{"compound": "ordered TlW1.5Mo0.5O6", "space_group": "C2/m", "method": "r2SCAN+U", "calculated bandgap energy [eV]": 0.93}
{"compound": "HfTa2N4", "space_group": "Cmcm", "method": "r²SCAN", "calculated bandgap energy [eV]": 0.00}
{"compound": "Li3PrPm2Se6", "space_group": "C2/m", "method": "HSE", "remark": "4f levels left out", "calculated bandgap energy [eV]": 2.13}
{"compound": "CaGeO3", "space_group": "C2/c", "method": "HSE", "calculated bandgap energy [eV]": 4.95}
{"compound": "LuHBr", "space_group": "R-3m", "method": "HSE", "calculated bandgap energy [eV]": 0.00}
{"compound": "Ba3ZnIrO6", "space_group": "C2/c", "method": "r²SCAN", "calculated bandgap energy [eV]": 0.13}
{"compound": "CrMn2", "space_group": "P-3m1", "method": "r²SCAN", "calculated bandgap energy [eV]": 0.00}
{"compound": "K6O(SO4)2", "space_group": "Fm-3m", "method": "HSE", "calculated bandgap energy [eV]": 3.75}
{"compound": "K2HfWO6", "space_group": "Fm-3m", "method": "HSE", "calculated bandgap energy [eV]": 3.43}
{"compound": "KTl2Ni2F7", "space_group": "I4/mmm", "method": "HSE", "calculated bandgap energy [eV]": 4.89}
{"compound": "Ce2(CN2)NCl", "space_group": "Cmmm", "method": "HSE", "calculated bandgap energy [eV]": 2.05}
{"compound": "Ca2Pd4Ge3", "space_group": "Cmce", "method": "HSE", "calculated bandgap energy [eV]": 0.00}
{"compound": "V3CrCo12", "space_group": "P4/mmm", "method": "r²SCAN", "calculated bandgap energy [eV]": 0.00}
{"compound": "FrLaMnSe3", "space_group": "Cmcm", "method": "HSE", "calculated bandgap energy [eV]": 2.90}
{"compound": "KNiIrCl6", "space_group": "P312", "method": "HSE", "calculated bandgap energy [eV]": 3.58}
{"compound": "Mg7Ag", "space_group": "I4/mmm", "method": "r²SCAN", "calculated bandgap energy [eV]": 0.00}